DFT results

| compound | space group | theory | ΔE$_f$ [eV per atom] |
|---|---|---|---|
| Al$_3$Co$_2$Mo | P4/mmm | MS-PBEl | -0.4 |
| Sb$_2$Se$_3$Si$_2$Te$_3$ | P1 | optB86b-vdW | -0.2 |